DFT results

CsICl (space group #139) was studied in r²SCAN, where its density equals 3.54 g/cm³, its energy above competing phases equals -7 meV/atom and its cohesive energy equals 2.60 eV/atom.
Ag2HgI4 (space group I-4) was studied in r²SCAN, where its density equals 5.74 g/cm³, its energy above competing phases equals -4 meV/atom and its cohesive energy equals 1.94 eV/atom. Experiment gives Ag2HgI4 (I-4) a density of 6.02 g/cm³.
Within r²SCAN+rVV10, CsPaSe₃ (space group #62) is found to have a density of 5.81 g/cm³, an energy above competing phases of 45 meV/atom and a cohesive energy of 4.74 eV/atom.
K2HgPb (space group Cmcm) was studied in r²SCAN, where its density equals 5.23 g/cm³, its energy above competing phases equals 7 meV/atom and its cohesive energy equals 1.55 eV/atom.
K₃P₇S₁₉ (space group #4) was studied in r²SCAN+rVV10, where its density equals 2.24 g/cm³, its energy above competing phases equals 10 meV/atom and its cohesive energy equals 3.46 eV/atom.
KOH·2H2O (space group Pmm2) was studied in r²SCAN, where its density equals 1.90 g/cm³, its energy above competing phases equals 39 meV/atom and its cohesive energy equals 3.52 eV/atom.
PbO (space group Cmce) was studied in r²SCAN+rVV10, where its density equals 8.44 g/cm³, its energy above competing phases equals 39 meV/atom and its cohesive energy equals 4.17 eV/atom. Measurements on PbO (phase not stated) find a density of 9.5 g/cm³ (given as specific gravity) and a cohesive energy of 661.5 kJ/mol, or 3.428 eV per atom (298 K).
Cu₂CoO₃ (space group #59) was studied in r²SCAN, where its density equals 6.44 g/cm³, its energy above competing phases equals 148 meV/atom and its cohesive energy equals 4.35 eV/atom.
Within r²SCAN, Ca₄Au₃In (space group #229) is found to have a density of 7.31 g/cm³, an energy above competing phases of 69 meV/atom, a cohesive energy of 3.34 eV/atom and a states at Fermi level of 0.62 per eV per atom.
Within r²SCAN+U, ZnMn₄O₈ (space group #8) is found to have a density of 5.07 g/cm³ and an energy above competing phases of 11 meV/atom.
Within GGA-PBE, Ba₂NiSi₃ (space group #189) is found to have a density of 4.29 g/cm³, an energy above competing phases of 127 meV/atom, a cohesive energy of 4.07 eV/atom and a states at Fermi level of 0.70 per eV per atom.
VMo3O6 (space group R-3) was studied in r²SCAN+U, where its density equals 6.26 g/cm³ and its energy above competing phases equals 3 meV/atom.
LiPr₂IrO₆ (space group #14) was studied in r²SCAN, where its density equals 7.87 g/cm³ and its energy above competing phases equals -34 meV/atom.
Na2ZnSe2 (space group Ibam) was studied in r²SCAN, where its density equals 3.79 g/cm³, its energy above competing phases equals 6 meV/atom and its cohesive energy equals 2.85 eV/atom.
Within GGA-PBEsol, La3As4 (space group I-43d) is found to have a density of 6.69 g/cm³ and a states at Fermi level of 0.65 per eV per atom.
RbSb(BO3)2 (space group R-3m) was studied in r²SCAN, where its density equals 4.09 g/cm³, its energy above competing phases equals 46 meV/atom and its cohesive energy equals 5.43 eV/atom.